Calculated properties

hexagonal hafnium cobalt phosphide (Hf2Co12P7) (space group P-6, No. 174) was studied in r²SCAN, where its magnetic moment equals 0.34 μ_B/atom.
tetragonal At4Rb3Tl (space group I4/mmm, No. 139) was studied in r²SCAN+rVV10, where its average Bader charge of Rb equals 0.80 e, its average Bader charge of Tl equals 0.55 e and its average Bader charge of At equals -0.74 e.
tetragonal Nb2VMo5 intermetallic (space group I4/mmm, No. 139) was studied in r²SCAN, where its shear modulus μ equals 96.9 GPa, its elastic modulus equals 256 GPa, its Poisson's ratio equals 0.32, its crystal density equals 9.40 g/cm³, its incompressibility K equals 241 GPa and its universal anisotropy equals 0.53.
Within HSE06, monoclinic HKS (space group P21/m, No. 11) is found to have a theoretical minimum direct energy gap of 4.44 eV and a theoretical SOC-corrected band gap of 4.42 eV.
Pt7Al2Sn (space group I4/mmm) was studied in r²SCAN, where its C11 equals 269 GPa, its C12 equals 165 GPa, its C13 equals 165 GPa, its C33 equals 265 GPa, its C44 equals 61.0 GPa and its C66 equals 87.7 GPa.
monoclinic CTe3Ti3 (space group P21/m, No. 11) was studied in r²SCAN, where its occupation n_5p per Te atom equals 4.4 and its mean energy of the filled tellurium 5p states measured from the Fermi level equals -2.99 eV.
trigonal Mo2Se2Te4V (space group P3m1, No. 156) was studied in r²SCAN+rVV10, where its absolute local spin moment on V including SOC equals 1.19 μB and its total spin moment (SOC included) equals 1.06 μB per formula unit.
monoclinic As2PtS3Y6 (space group C2/m, No. 12) was studied in r²SCAN, where its mean energy of the filled arsenic 4p states measured from the Fermi level equals -3.07 eV, its occupation n_3p per S atom equals 4.7 and its mean energy of the filled sulfur 3p states measured from the Fermi level equals -5.03 eV.
orthorhombic C5H7ClN2NiO4 (space group Pna21, No. 33) was studied in r²SCAN+rVV10, where its shear modulus μ equals 13.7 GPa, its elastic modulus equals 35.1 GPa, its Poisson's ratio equals 0.29, its crystal density equals 2.00 g/cm³, its incompressibility K equals 21.7 GPa and its universal anisotropy equals 4.0.
Within r²SCAN, tetragonal silver platinum fluoride (Ag2PtF6) (space group P42/mnm, No. 136) is found to have an occupation n_4d per Ag atom of 9.9, a barycentre of the filled part of the Ag 4d band referenced to the valence band edge Ev of -0.89 eV, an occupation n_5d per Pt atom of 7.4, a barycentre of the filled part of the Pt 5d band referenced to the valence band edge Ev of -3.69 eV, an occupation n_2p per F atom of 5.6 and a barycentre of the filled part of the F 2p band referenced to the valence band edge Ev of -4.43 eV.
tetragonal strontium manganese rhodium phosphide (SrMnRhP2) (space group I-4m2, No. 119) was studied in r²SCAN, where its occupation n_3d per Mn atom equals 5.8, its mean energy of the filled manganese 3d states measured from the Fermi level equals -2.88 eV, its occupation n_4d per Rh atom equals 8.4, its mean energy of the filled rhodium 4d states measured from the Fermi level equals -3.45 eV, its occupation n_3p per P atom equals 4.0 and its mean energy of the filled phosphorus 3p states measured from the Fermi level equals -4.04 eV.
Within r²SCAN, rhombohedral ScZn17Al intermetallic (space group R3m, No. 160) is found to have a volume of 15.1 Å^3/atom.
Within r²SCAN+rVV10, triclinic C14H10N2O4PtS4 (space group P-1, No. 2) is found to have a valence-band separation Ev1 − Ev2 of 0.12 eV.
Within HSE06, rhombohedral sodium rhodium plutonium sulfide (Na3RhPu3S8) (space group R-3m, No. 166) is found to have a theoretical Eg (one spin channel) of 2.63 eV.
Within r²SCAN, monoclinic La3YCo intermetallic (space group C2/m, No. 12) is found to have a magnetic moment of 0.00 μ_B/atom.
Within r²SCAN+U+rVV10, orthorhombic Cl3FTl2V (space group Immm, No. 71) is found to have a theoretical electronic band gap of 1.44 eV.
Within r²SCAN+rVV10, orthorhombic europium indium antimonide (Eu5In2Sb6) (space group Pbam, No. 55) is found to have an absolute local spin moment on Eu including SOC of 6.81 μB and a total spin moment (SOC included) of 34.72 μB per formula unit.
Within r²SCAN, tetragonal MgNbNi6 intermetallic (space group P4/mmm, No. 123) is found to have an unscreened free-carrier plasma energy ħω_p of 2.66 eV, a lowest bare plasma energy over all polarisations of 1.78 eV, a lowest volume plasmon energy Ep of 10.46 eV, a Q_LSP (−ε′/ε″) at 633 nm of 0.21, a solar absorptance of an opaque sample of 36 % and a T_vis of a 10 nm film of 14 %.
CaPa2S6 (space group P-31m) was studied in r²SCAN+rVV10, where its average Bader charge of Ca equals 1.59 e, its average Bader charge of Pa equals 2.37 e and its average Bader charge of S equals -1.06 e.
rhombohedral C2CoLiO6 (space group R-3, No. 148) was studied in r²SCAN+U, where its closest C–O contact distance equals 1.28 angstrom, its closest Co–O contact distance equals 1.92 angstrom and its closest Li–O contact distance equals 2.13 angstrom.
SrPb(CN2)Cl2 (space group Cm) was studied in r²SCAN + SOC, where its Eg (r2SCAN+SOC) equals 2.92 eV.
orthorhombic francium silver plutonium selenide (FrAgPuSe3) (space group Cmcm, No. 63) was studied in r²SCAN+rVV10, where its absolute local spin moment on Pu including SOC equals 4.07 μB.
Cs3W2Cl9 (space group P63/mmc) was studied in r²SCAN+U+rVV10, where its ΔEf equals -1.70 eV atom⁻¹. Experiment gives Cs3W2Cl9 (phase not stated) a formation enthalpy of -2507 kJ/mol (298 K, combustion and solution calorimetry).
rhombohedral AmCs2O12Te3 (space group R-3m, No. 166) was studied in r²SCAN, where its effective mass of electrons in the (001) plane equals 6.9 m₀ and its effective mass of electrons along the crystallographic c axis equals 4.3 m₀.